Task: estimate the HSE06 result for Ge2 Se2 Sn1 Te1 (space group Cmc2_1).
Answer: volume 28.6 Å³/atom

Q: What does r2SCAN+rVV10 give for CrAlSe3 (space group Cmc21)?
A: The volume is 22.4 Å³/atom.

Q: What does Stillinger-Weber (force field) give for ordered Hg0.75Cd0.25Se0.5Te0.5 (space group Cm)?
A: The volume is 30.8 Å³/atom.

Task: estimate the PET-OMAD-S (machine-learned potential) result for Zr2Pt2GaAl (space group Amm2).
Answer: volume 16.8 Å³/atom

Q: What does PBEsol give for La4 Sc1 (space group I4/mmm)?
A: The volume is 31.7 Å³/atom.

Q: What does r2SCAN give for ordered Hf1.5Zr1.5O (space group P1)?
A: The volume is 17.5 Å³/atom.

Task: estimate the r2SCAN result for LuMoO4Cl (space group P-1).
Answer: volume 16.7 Å³/atom

Task: estimate the PET-MAD-S 1.6 (machine-learned potential) result for In3 Mg2 (space group R-3m).
Answer: volume 23.4 Å³/atom